Simulation summary

Compound, Symmetry, Theory, Remark, Enthalpy of formation [eV/atom]
ScCu₅, "F-43m, No. 216", r²SCAN, -, -0.17
TlAg3Al2F10, Pmm2, vdW-DF3-opt1, -, -2.32
YPd₃Au₄, "Immm, No. 71", HSE06, doubtful: it includes the strain energy of another functional's geometry, -0.56
HfZrIr₂Sb₂, "P-42m, No. 111", PET-OMat-S (machine-learned potential), -, -0.69
MgRuIrSn, "F-43m, No. 216", r²SCAN, -, -0.33
Sc₃SiSe₂, "Immm, No. 71", r²SCAN, -, -1.56
Zr₂VCo₃, "R-3m, No. 166", PET-OMat-S (machine-learned potential), -, -0.33
PdNi₂B, "Cmcm, No. 63", PBEsol, -, -0.26